Calculated properties

Within PBEsol on HSE06 geometries, a gallium substitutional on titanium complexed with interstitial hydrogen (Ga_{Ti}–H_{i}) in rutile (titanium dioxide) (charge -1, spin 1/2, about C1 symmetry, nucleus: O with 3 Ti at 1.86 to 2.04 Å, 2.04 Å from the atom with the most spin) (remark: the sign means little, as η is near 1) is found to have an e²qQ/h for ¹⁷O of 1.04 MHz.
An O atom (bonded to 2 Ga and 1 Zn; 3.66 Å from the defect) at interstitial H (charge -1; as H on metal; nearest metals Zn at 1.6 Å, Zn at 1.7 Å, Zn at 2.8 Å, Ga at 3.0 Å and Zn at 3.1 Å) in amorphous Ga-Zn oxide (Ga:Zn = 2:1) was studied in r2SCAN (remark: not checked against measurements; a learned potential made the glass; usually not the lowest form at this charge; without the cell's charged background, about 0.2 eV higher per unit of positive charge; with the core hole its sign may differ), where its initial-state contribution to the O 1s binding energy shift from the average over O atoms in the defect-free film equals 0.20 eV and its O 1s BE shift (initial state only, same atom, defective minus pristine) equals 0.07 eV.
Within r²SCAN + T-matrix and Boltzmann transport, a chlorine substitutional on antimony (ClSb) in zinc-blende gallium antimonide (space group F-43m) (charge state +2, free-carrier scattering neglected, defect concentration 1 × 10²⁰ cm⁻³) (remark: this method missed its lab check on dopants that give free carriers; the defect's scattering is probably a little low; rough, as an atom is too loosely held to be harmonic) is found to have a lattice thermal conductivity at 300 K with a boundary scattering length of 20 nm of 3.05 W m-1 K-1, a lattice thermal conductivity at 300 K with a boundary scattering length of 100 nm of 4.86 W m-1 K-1 and a lattice thermal conductivity at 300 K with a boundary scattering length of 1000 nm of 6.51 W m-1 K-1.
Within PBEsol on r²SCAN geometries, vacancy-mediated migration of cadmium in hafnium carbide (space group Fm-3m) (substitutional on the Hf site, paired with V_Hf) (remark: not checked against measurements; a lower resting form isn't counted) is found to have a solute–vacancy binding enthalpy at 0 K (positive when the pair is bound) of 2.43 eV.
Vacancy-mediated migration of hafnium in tantalum carbide (space group Fm-3m) (Ta-substitutional, in a pair with V_Ta, rich limits at Δμ_i = 0 or zero vacancy formation energy, whichever is reached first, without other compounds) was studied in RPBE on r²SCAN geometries (remark: the same calculation in r2SCAN missed its lab check; diffusion in real samples may be far faster), where its Ta-rich activation energy for diffusion via equilibrium vacancies equals 7.85 eV and its C-rich activation energy for diffusion via equilibrium vacancies equals 7.43 eV.
Within r2SCAN, missing N atom near the interface of an Al2SiO5 film on GaN(0001) (4.1 Å into the GaN from interface 1, the Ga face, (0001), of GaN against Al2SiO5, total charge +1, reaction: the N vacancy + H2 → 2 H on its cations) (remark: one path at one site in one model; the H2 is bound to the site; the start is hardly a minimum; more than one step, with one saddle converged; only H's modes are counted; not checked against measurements) is found to have a ZPE correction to the forward barrier (H) of -0.063 eV, a zero-point energy of the transition state minus that of the reactant state, with deuterium of -0.045 eV, a ΔZPE of the reverse barrier with hydrogen of -0.011 eV, a zero-point energy correction to the reverse barrier for deuterium of -0.008 eV, a reaction ZPE change, products minus reactants, with ¹H of -0.052 eV and a change in reaction energy due to zero-point energy, deuterated of -0.037 eV.
Si_ad on Si-terminated C11b WSi2(101) (unreconstructed surface, lowest-energy termination) was studied in RPBE (remark: not checked against measurements; this ideal face wouldn't be stable in equilibrium; may not be converged with the cell's size), where its effective formation energy at 300 °C relative to the stoichiometric bulk crystal equals -0.44 eV.
Si2H6/Si(111):CH3, with each top-layer Si bonded to a single CH3 (adsorbed as the whole molecule, 0.87 per square nanometre) was studied in ωB97M-V//r²SCAN+rVV10 (remark: not checked against measurements), where its ΔE_ads (negative means binding) equals -0.29 eV.
Within PBEsol on HSE06 geometries, Ti on Si's site next to interstitial F in 4H-SiC (space group P63mc) (4H polytype, charge 0, spin 1/2, on the quasi-cubic site of Si, about Cs symmetry, nucleus: C with 4 Si at 1.91 to 1.99 Å and 1 Ti at 2.20 Å, 2.2 Å from the atom with the most spin) (remark: this charge is never the stable one) is found to have a ¹³C Fermi contact term a of -8.09 MHz, an anisotropic ¹³C HFC A_aniso (A∥ = A_iso + 2A_aniso) of 3.68 MHz and a net spin within the atom's Voronoi cell of 0.056 electrons.
Within r²SCAN+rVV10, the etch step (*N)SiF3 + SF4(g) → *N(SF3) + SiF4(g) (SF4 breaking the last Si-N back bond; once the site has reacted with 2 HF; the site also has a dative bond) on (0001)-oriented β-Si3N4 covered by NH2 and NH species at respective areal densities of 6.0 and 6.0 per nm² (1.50 nm² slab model) (remark: the reference surface relaxed to a lower form) is found to have a vacuum-aligned HOMO level of the starting slab of -4.98 eV and a lowest unoccupied orbital energy of the initial slab on the absolute vacuum scale of -0.92 eV.
A self-supporting film (orientation (111), thickness 5.12 nm) of iridium (space group Fm-3m) (decomposed using atomic-sphere projections, conduction along [10-1] at 300 K, film of 23 atomic planes) was studied in r2SCAN, where its surface-state fraction G_SS/G of the ballistic conductance (states over 75% localised within 5 Å of the surface) equals 0.0 %.
the gas-phase ligand exchange GeH3CH3 + Al(CH3)3 → GeH2(CH3)2 + AlH(CH3)2 was studied in ωB97X-D3(BJ), where its ΔS of reaction at 1 bar and 298 K equals 6.7 J/(mol K) and its ΔZPVE from reactants to products equals 1.1 kJ/mol.
Within ωB97X-D3(BJ), the transition state of the gas-phase oxidative addition CuCp + HCl → CuHCpCl (triplet path) is found to have an absolute value of the imaginary frequency of 162 cm-1, a sum of Hirshfeld charges on the atoms of the first reactant of 0.29 e and an excess of spin-up over spin-down electrons on the first reactant's atoms of 1.51.
Within r2SCAN, a Zn atom (bonded to 4 O; 3.73 Å from the defect) at an O vacancy with one H 3.9 Å away (charge -1; as H on metal; the missing O was bonded to 2 In and 1 Zn; the metals nearest to the vacant site are Ga at 1.1 Å, Zn at 1.8 Å, Zn at 2.0 Å, In at 3.3 Å and Zn at 3.4 Å) in amorphous indium gallium zinc oxide with an atomic ratio of In:Ga:Zn = 3:1:1 (remark: such values missed their lab check; a learned potential made the glass; it may ionize in a larger cell; metals trap two of the electrons, and in HSE06 such forms are almost never as stable as charge +1) is found to have a C_Q(⁶⁷Zn) of -17.4 MHz and a quadrupole asymmetry parameter η of 0.42.
Within optB88-vdW//rev-vdW-DF2, the reaction Me-amd* → CH3CNCH3* + CH3N* on Al/Cu-terminated η2-CuAl(001) (axes b < c < a) (Me-amd: N,N'-dimethylacetamidinate) (remark: not checked against measurements) is found to have a reaction energy for separately adsorbed reactants and products of 0.30 eV.
gaseous TiH3 (name: titanium trihydride) was studied in PBE0-D3(BJ)//ωB97X-D3(BJ), where its adiabatic electron affinity E_ea equals 1.19 eV.
Within r2SCAN, Sn diffusion along the coincidence interface of Mo(001) with TiN(001) (matched at 8:9 surface cells, rotated by 45°, TiN strained by -0.7% and -0.7%) (remark: this method missed its lab check; an idealized interface) is found to have a solute segregation energy from the preferred site in bulk molybdenum (negative for binding) of -1.32 eV.
Within r²SCAN ΔSCF on r²SCAN+rVV10 geometries, a Ga atom (in C2H6Ga; bonded to 2 C, and to 2 O of the surface) of the adsorbed product of the step O-H* + GaMe3 → O-GaMe2* + CH4 on hydroxylated wurtzite ZnO(10-10), with 3.0 terminal OH, 3.0 bridging OH and 3.0 H2O per nm² (coverage 0.75 per nm²) (remark: not checked against measurements; the product may have lower forms) is found to have a Ga 2p3/2 core-level shift with respect to Ga bound to 3 C in gaseous Ga(CH3)3 of -1.41 eV, an initial-state Ga 2p3/2 chemical shift relative to Ga bonded to 3 C in gaseous trimethylgallium (GaMe3) of -0.53 eV and a final-state (screening) contribution to the Ga 2p3/2 core-level shift relative to Ga bonded to 3 C in gaseous GaMe3 of -0.88 eV.
A Ti atom (bonded to 4 O at 1.75 to 2.37 Å and 3 N at 2.13 to 2.39 Å; bonded to the added N; 0.9 Å outside the electrode's outer plane) at interstitial N (in the electrode's outer plane) in a stack of monoclinic HfO2(010) between TiN(001) electrodes with 7.5 more O per nm² was studied in r²SCAN ΔSCF (remark: atoms' shifts narrowly missed their lab check; one small model of the interface; includes a wider rearrangement of the stack), where its Ti 2p core-level shift (CLS) referenced to the same atom in the defect-free cell equals -0.04 eV.
A magnesium substitutional on aluminum complexed with a zirconium substitutional on aluminum (MgAl–ZrAl) in alpha-alumina (charge -1, spin 1/2, about C1 symmetry, nucleus: Al with 6 O at 1.80 to 2.00 Å, 3.27 Å from the atom with the most spin) was studied in DD-PBE0 on HSE06 geometries, where its ²⁷Al quadrupolar coupling constant equals -4.47 MHz and its net spin within the atom's Voronoi cell equals 0.005 electrons.
A carbon substitutional on nitrogen complexed with an oxygen substitutional on nitrogen (CN–ON) in h-boron nitride (at the measured lattice, charge +1, spin 1/2, about Cs symmetry, nucleus: N with 3 B at 1.43 to 1.46 Å, 2.53 Å from the atom with the most spin) was studied in r²SCAN on HSE06 geometries, where its ¹⁴N quadrupole coupling constant e²qQ/h equals -0.44 MHz and its net spin within the atom's Voronoi cell equals 0.030 electrons.
Within ωB97X-D3(BJ), the reactant-side complex (gas-phase protolysis, Ti(CH3O)2Cl2 + CH3OH → Ti(CH3O)3Cl + HCl) (spin singlet) is found to have a H–Cl separation for the bond created by the reaction of 2.54 angstrom and a MBO(H–Cl) for the bond formed during the reaction of 0.03.
Within r²SCAN+rVV10, a neutral S atom on Si's site in clean Si(001)-2×1 with +1.5% in-plane biaxial strain (lateral cell area of 2.44 nm²) (remark: includes a rearrangement of the surface; the reference's carrier lies at the surface, so it depends on that one's depth) is found to have an average bond length between S in the second atomic layer and its host neighbors of 2.42 angstrom and a mean S–host bond length in the fourth atomic layer (under a dimer row) of 2.23 angstrom.
CCCHCHCC adsorbed on Ti5Si3(0001) exposing both Si and Ti atoms was studied in rev-vdW-DF2 (remark: the program warned about an electronic state), where its total net Bader charge summed over the adsorbate atoms equals -3.76 e, its Δφ on adsorption at 1.44 nm² per adsorbate equals -0.07 eV and its ω_max of the adsorbate (harmonic) equals 3042 cm-1.